Computed values

[PET-OMAD-S (machine-learned potential)] Ti4CN2 (P1, #1): isotropic shear modulus μ (Hill approximation) = 130.6 GPa, Young's modulus (Voigt–Reuss–Hill average) = 325.2 GPa, highest zone-center phonon frequency of the computed cell = 731.8 cm-1, Voigt-Reuss-Hill Poisson ratio ν_VRH = 0.245, longitudinal wave speed c_L in a polycrystal = 8.684 km s⁻¹, polycrystalline shear wave velocity = 5.047 km s⁻¹
[LAK] AlIn2Sc3 (P4/mmm, #123): DOS near E_F (about ±0.4 eV) = 0.721 states/eV per atom
[PBEsol] Cs3ClBr2 (P-3m1, #164) (remark: doubtful): hole conductivity effective mass (directional harmonic mean) = 1.907 m_e
[r²SCAN] Ti3ZrC2S2 (P3m1, #156): volume per atom = 13.2 Å³ per atom
[SevenNet-l3i5 (machine-learned potential)] In4PAs2Sb (I-42m, #121): heat of formation = -0.21 eV/atom
[HSE06] pilsenite (Bi4Te3) (R-3m, #166), Lu at the Bi position (3-fold site), substitution level 1/16 (remark: doubtful: it includes the strain energy of another functional's geometry): energy of substitution = -0.65 eV
[HSE06] Cu3Y3CdMg2 (Amm2, #38): volume per atom = 21.5 Å³ per atom
[PBEsol+DMFT] Ni2Sr3BaO8 (Amm2, #38): largest screened d-shell local moment in the paramagnetic phase = 0.102 μ_B, maximum instantaneous local moment of a d shell = 1.208 μ_B
[HSE06] alpha-Nb2C (Pnma, #62), vanadium at the Nb position (site 2 of 2), substitution level 1/16: energy of substitution = 0.42 eV
[WC] Cs2Rb2TeSSe4 (Cm) (remark: doubtful: it includes the strain energy of another functional's geometry): heat of formation = -0.80 eV/atom
[HSE06] Ga2Zn2LaCa2 (R-3m, #166): DOS near E_F (about ±0.4 eV) = 0.395 states/eV per atom
[r²SCAN] InScK2O4 (P2/m, #10), N at the O position (next to 2 In and 1 Sc), substitution level 1/16: total spin moment m_s of the cell = 1 μ_B, largest atomic spin magnetic moment = 0.729 μ_B
[AM05] rutile TiO2 (P42/mnm, #136), Lu at the Ti position, substitution level 1/8 (remark: doubtful: it includes the strain energy of another functional's geometry): energy of substitution = 1.37 eV
[r2SCAN+rVV10] AgScY2 (P4/mmm, #123), (110)-oriented surface, film 4.9 angstroms in thickness: theoretical band gap E_g = 0.00 eV
[HSE06] SnAu2Y2 (P42/mnm, #136) (remark: doubtful: it includes the strain energy of another functional's geometry): heat of formation = -0.91 eV/atom
[optB88-vdW] SnMg7 (I4/mmm, #139): DOS near E_F (about ±0.2 eV) = 0.362 states/eV per atom